r2SCAN+U run on Bi2CdMnO6 in C2/c finished: density = 8.74 g/cm3, formation energy with respect to competing phases = 16 meV/atom